At the DFT (r2SCAN) level, the Y–P complex (Y_Hf–P_Si) in HfSiO4 in I41/amd (ground-state configuration in each charge state) (remark: not checked against measurements) shows a relaxation volume (charge -2, Fermi level at the valence band top) of 14.3 Å³, a relaxation volume (charge -2, Fermi level at the conduction band bottom) of 6.3 Å³, a slope of the formation energy with tensile biaxial strain in the (001) plane (charge -2, Fermi level at the valence band top) of -199 meV/%, a slope of the formation energy with tensile strain under uniaxial stress along [100] (charge -2, Fermi level at the valence band top, minimum over orientations) of -97 meV/% and a slope of the formation energy with tensile strain under uniaxial stress along [100] (charge -2, Fermi level at the valence band top, maximum over orientations) of -91 meV/%. According to DFT (r2SCAN), the Li–Ga complex (Li_i–Ga_As) in GaAs (ground-state configuration in each charge state) (remark: the spin is unsure) has a relaxation volume (charge +1, Fermi level at the valence band top) of 12.6 Å³, a relaxation volume (charge +1, Fermi level at the conduction band bottom) of 30.3 Å³, a slope of the formation energy with tensile biaxial strain in the (001) plane (charge +1, Fermi level at the valence band top, minimum over orientations) of -102 meV/%, a slope of the formation energy with tensile biaxial strain in the (001) plane (charge +1, Fermi level at the valence band top, maximum over orientations) of -46 meV/%, a slope of the formation energy with tensile strain under uniaxial stress along [110] (charge +1, Fermi level at the valence band top, minimum over orientations) of -68 meV/% and a slope of the formation energy with tensile strain under uniaxial stress along [110] (charge +1, Fermi level at the valence band top, maximum over orientations) of 21 meV/%. At the hybrid DFT (HSE06) level, the N–Sc complex (N_i–Sc_Al) in AlN (ground-state configuration in each charge state) (remark: not checked against measurements) shows a relaxation volume (charge +1, Fermi level at the valence band top) of 17.6 Å³, a relaxation volume (charge +1, Fermi level at the conduction band bottom) of 24.6 Å³, a slope of the formation energy with tensile biaxial strain in the (001) plane (charge +1, Fermi level at the valence band top) of -389 meV/%, a slope of the formation energy with tensile strain under uniaxial stress along [100] (charge +1, Fermi level at the valence band top, minimum over orientations) of -172 meV/% and a slope of the formation energy with tensile strain under uniaxial stress along [100] (charge +1, Fermi level at the valence band top, maximum over orientations) of -69 meV/%. At the hybrid DFT (HSE06) level, interstitial Ag in rutile SnO2 in P42/mnm (in the lowest form on its migration path) (remark: not checked against measurements) shows a relaxation volume (charge +2, Fermi level at the valence band top) of 14.8 Å³ and a relaxation volume (charge +2, Fermi level at the conduction band bottom) of 32.4 Å³. At the DFT-PBEsol level, interstitial Fe in θ-Al2O3 in C2/m (in the lowest form on its migration path) (remark: not checked against measurements) shows a relaxation volume (charge +1, Fermi level at the valence band top) of 12.6 Å³ and a relaxation volume (charge +1, Fermi level at the conduction band bottom) of 19.7 Å³. According to DFT (r2SCAN), the Cr–Zn complex (Cr_i–Zn_Si) in Si (ground-state configuration in each charge state) has a relaxation volume (charge 0) of 7.4 Å³, a slope of the formation energy with tensile biaxial strain in the (001) plane (charge 0, minimum over orientations) of -75 meV/%, a slope of the formation energy with tensile biaxial strain in the (001) plane (charge 0, maximum over orientations) of -20 meV/%, a slope of the formation energy with tensile strain under uniaxial stress along [110] (charge 0, minimum over orientations) of -46 meV/% and a slope of the formation energy with tensile strain under uniaxial stress along [110] (charge 0, maximum over orientations) of 15 meV/%. At the hybrid DFT (HSE06) level, the Ga–As complex (Ga_i–As_N) in GaN (ground-state configuration in each charge state) (remark: not checked against measurements) shows a relaxation volume (charge +3, Fermi level at the valence band top) of 31.7 Å³, a relaxation volume (charge +3, Fermi level at the conduction band bottom) of 50.0 Å³, a slope of the formation energy with tensile biaxial strain in the (001) plane (charge +3, Fermi level at the valence band top) of -655 meV/%, a slope of the formation energy with tensile strain under uniaxial stress along [100] (charge +3, Fermi level at the valence band top, minimum over orientations) of -235 meV/% and a slope of the formation energy with tensile strain under uniaxial stress along [100] (charge +3, Fermi level at the valence band top, maximum over orientations) of -216 meV/%. At the DFT-PBEsol level, a Mg-vacancy complex (V_Ni–Mg_Ni) in Ni (in the energetically most favorable arrangement on its migration route) (remark: the same calculation in RPBE missed its lab check) shows a relaxation volume of 0.9 Å³. At the hybrid DFT (HSE06) level, S on C's site next to a vacancy of Si in 4H-SiC in P63mc (in its lowest form at each charge) (remark: the spin is unsure; not checked against measurements) shows a relaxation volume (charge 0) of 7.5 Å³, a slope of the formation energy with tensile biaxial strain in the (001) plane (charge 0) of -215 meV/% and a slope of the formation energy with tensile strain under uniaxial stress along [100] (charge 0) of -85 meV/%. According to DFT (r2SCAN), the O–S complex (O_i–S_O) in low quartz (SiO2) (ground-state configuration in each charge state) (remark: not checked against measurements) has a relaxation volume (charge 0) of 38.5 Å³, a slope of the formation energy with tensile biaxial strain in the (001) plane (charge 0) of -137 meV/%, a slope of the formation energy with tensile strain under uniaxial stress along [100] (charge 0, minimum over orientations) of -64 meV/% and a slope of the formation energy with tensile strain under uniaxial stress along [100] (charge 0, maximum over orientations) of -53 meV/%. According to hybrid DFT (HSE06), the P–Al complex (P_Ge–Al_Ge) in Ge (ground-state configuration in each charge state) has a relaxation volume (charge 0) of -3.1 Å³, a slope of the formation energy with tensile biaxial strain in the (001) plane (charge 0) of 18 meV/%, a slope of the formation energy with tensile strain under uniaxial stress along [110] (charge 0, minimum over orientations) of 8 meV/% and a slope of the formation energy with tensile strain under uniaxial stress along [110] (charge 0, maximum over orientations) of 10 meV/%. According to DFT (r2SCAN), Br at a vacancy trap on the Ti sublattice of TiAl3 in I4/mmm (Br with 3 Ti and 9 Al neighbors, one Al leaving its site to form the antisite Al_Ti) (remark: rough, from a coarse k-mesh) has a relaxation volume of 7.2 Å³. At the DFT (r2SCAN) level, a Ga interstitial (Ga_i) in zinc blende ZnS in F-43m (in the energetically most favorable arrangement on its migration route) (remark: a rival form or path lies close; not checked against measurements) shows a relaxation volume (charge +3, Fermi level at the valence band top) of 30.3 Å³ and a relaxation volume (charge +3, Fermi level at the conduction band bottom) of 58.4 Å³. According to DFT (r2SCAN), a Co interstitial (Co_i) in cubic Y2O3 (in the energetically most favorable arrangement on its migration route) (remark: not checked against measurements) has a relaxation volume (charge +1, Fermi level at the valence band top) of 4.3 Å³ and a relaxation volume (charge +1, Fermi level at the conduction band bottom) of 8.6 Å³. At the DD-r2SCAN level, the Ga–C complex (Ga_Hf–C_O) in HfZrO4 in Pc (alloy with ordered site occupancies, energetically preferred defect structure taken separately for each charge) (remark: not checked against measurements) shows a relaxation volume (charge +3, Fermi level at the valence band top) of 7.1 Å³, a relaxation volume (charge +3, Fermi level at the conduction band bottom) of 13.6 Å³, a slope of the formation energy with tensile biaxial strain in the (001) plane (charge +3, Fermi level at the valence band top) of -240 meV/% and a slope of the formation energy with tensile strain under uniaxial stress along [100] (charge +3, Fermi level at the valence band top) of -200 meV/%. According to DD-r2SCAN, C on O's site next to Mg on Zr's site in monoclinic ZrO2 in P21/c (in its lowest form at each charge) (remark: not checked against measurements) has a relaxation volume (charge +2, Fermi level at the valence band top) of -0.3 Å³, a relaxation volume (charge +2, Fermi level at the conduction band bottom) of 0.3 Å³, a slope of the formation energy with tensile biaxial strain in the (001) plane (charge +2, Fermi level at the valence band top) of -4 meV/% and a slope of the formation energy with tensile strain under uniaxial stress along [100] (charge +2, Fermi level at the valence band top) of 10 meV/%. According to DD-r2SCAN, the Sc–Sc complex (Sc_Mg–Sc_Mg) in MgO (ground-state configuration in each charge state) (remark: the pair may not be bound; not checked against measurements) has a relaxation volume (charge +2, Fermi level at the valence band top) of 10.9 Å³, a relaxation volume (charge +2, Fermi level at the conduction band bottom) of 31.6 Å³, a slope of the formation energy with tensile biaxial strain in the (001) plane (charge +2, Fermi level at the valence band top, minimum over orientations) of -173 meV/%, a slope of the formation energy with tensile biaxial strain in the (001) plane (charge +2, Fermi level at the valence band top, maximum over orientations) of -171 meV/%, a slope of the formation energy with tensile strain under uniaxial stress along [110] (charge +2, Fermi level at the valence band top, minimum over orientations) of -85 meV/% and a slope of the formation energy with tensile strain under uniaxial stress along [110] (charge +2, Fermi level at the valence band top, maximum over orientations) of -78 meV/%. According to DFT (r2SCAN), the vacancy–As complex (V_P–As_P) in GaP (in the energetically most favorable arrangement on its migration route) (remark: not checked against measurements) has a relaxation volume (charge +1, Fermi level at the valence band top) of -1.7 Å³ and a relaxation volume (charge +1, Fermi level at the conduction band bottom) of -4.8 Å³. At the DFT (r2SCAN) level, a Mo self-interstitial (Mo_i) in MoSi2 in I4/mmm (lowest-energy non-dumbbell interstitial found, in an open site) shows a relaxation volume (300-site supercell) of 27.8 Å³ and a Bader charge of the interstitial Mo atom of -0.80 e. According to hybrid DFT (HSE06), the H–N complex (H_i–N_Te) in ZnTe (ground-state configuration in each charge state) (remark: not checked against measurements) has a relaxation volume (charge 0) of -22.0 Å³, a slope of the formation energy with tensile biaxial strain in the (001) plane (charge 0) of 61 meV/%, a slope of the formation energy with tensile strain under uniaxial stress along [110] (charge 0, minimum over orientations) of 4 meV/% and a slope of the formation energy with tensile strain under uniaxial stress along [110] (charge 0, maximum over orientations) of 55 meV/%. At the hybrid DFT (HSE06) level, Cr on In's site in zinc-blende InP in F-43m (in its lowest form at each charge) shows a relaxation volume (charge +1, Fermi level at the valence band top) of -11.6 Å³, a relaxation volume (charge +1, Fermi level at the conduction band bottom) of 2.6 Å³, a slope of the formation energy with tensile biaxial strain in the (001) plane (charge +1, Fermi level at the valence band top) of 47 meV/% and a slope of the formation energy with tensile strain under uniaxial stress along [110] (charge +1, Fermi level at the valence band top) of 23 meV/%. According to DFT (r2SCAN), N at a vacancy trap on the O sublattice of IrO2 in P42/mnm (N with 3 Ir and 1 O neighbors) (remark: rough, from a coarse k-mesh) has a relaxation volume of 0.0 Å³. At the DFT (r2SCAN) level, F on O's site next to Y on Hf's site in HfO2 in Pca21 (in its lowest form at each charge) (remark: not checked against measurements) shows a relaxation volume (charge 0) of 6.8 Å³, a slope of the formation energy with tensile biaxial strain in the (001) plane (charge 0) of -118 meV/% and a slope of the formation energy with tensile strain under uniaxial stress along [100] (charge 0) of -38 meV/%. According to DFT (r2SCAN), one added atom of aluminum in NiSi2 in Fm-3m (Si-site kick-out, with the displaced Si kept in the cell) (remark: the real crystal may never be dilute in its defects) has a relaxation volume (192-site supercell) of 23.7 Å³, a distance from the defect atom to the nearest Ni atom of 2.33 Å and a Bader charge of the Al defect atom of 2.13 e. At the DFT (r2SCAN) level, N trapped at a vacancy of C in Mo2C in Pbcn (N next to 6 Mo) (remark: rough, from a coarse k-mesh) shows a relaxation volume of -0.2 Å³. According to hybrid DFT (HSE06), the Sr–Hf complex (Sr_La–Hf_La) in hexagonal La2O3 in P-3m1 (ground-state configuration in each charge state) (remark: not checked against measurements) has a relaxation volume (charge -1, Fermi level at the valence band top) of 4.0 Å³ and a relaxation volume (charge -1, Fermi level at the conduction band bottom) of 3.1 Å³. According to hybrid DFT (HSE06), a Pd interstitial (Pd_i) in alpha-quartz GeO2 in P3121 (in the energetically most favorable arrangement on its migration route) (remark: a rival form or path lies close; not checked against measurements) has a relaxation volume (charge 0) of 19.3 Å³. At the DFT (r2SCAN) level, interstitial O next to a vacancy of Al in Al3Ta in I4/mmm (vacancy on the 2b Al site, D022 structure) (remark: probably only metastable against splitting into two defects) shows a relaxation volume (256-site supercell) of 6.2 Å³, a distance from the defect atom to the nearest Al atom of 1.77 Å, a distance from the O defect atom to the center of the vacant site of 2.14 Å and a Bader charge of the O defect atom of -1.71 e. According to hybrid DFT (HSE06), the Zn–Zn complex (Zn_Ga–Zn_Ga) in monoclinic Ga2O3 (ground-state configuration in each charge state) (remark: not checked against measurements) has a relaxation volume (charge 0) of 9.0 Å³, a slope of the formation energy with tensile biaxial strain in the (001) plane (charge 0) of -222 meV/% and a slope of the formation energy with tensile strain under uniaxial stress along [100] (charge 0) of -123 meV/%. At the DFT (r2SCAN) level, C at a vacancy of Au near Au on Al's site in AuAl in P21/m (replacing one 2e Al atom whose nearest neighbor is Au at 2.61 Å, cell with β = 92°) (remark: may depend on the cell's size) shows a relaxation volume (240-site supercell) of 3.1 Å³, a distance from the defect atom to the nearest Al atom of 1.91 Å and a Bader charge of the C defect atom of -2.32 e. At the DFT (r2SCAN) level, a Cl interstitial (Cl_i) in TiB2 in P6/mmm (ground-state configuration, Cl adjacent to 1 B and 3 Ti) (remark: rough, from a coarse k-mesh) shows a relaxation volume of 21.8 Å³. According to DD-r2SCAN, Fe incorporated on the Ga sublattice (Fe_Ga) in CuAu-I ordered InGaAs2 (alloy with ordered site occupancies, energetically preferred defect structure taken separately for each charge) (remark: not checked against measurements) has a relaxation volume (charge -1, Fermi level at the valence band top) of -0.6 Å³, a relaxation volume (charge -1, Fermi level at the conduction band bottom) of -16.6 Å³, a slope of the formation energy with tensile biaxial strain in the (001) plane (charge -1, Fermi level at the valence band top) of 14 meV/% and a slope of the formation energy with tensile strain under uniaxial stress along [100] of the tetragonal cell (charge -1, Fermi level at the valence band top) of 7 meV/%.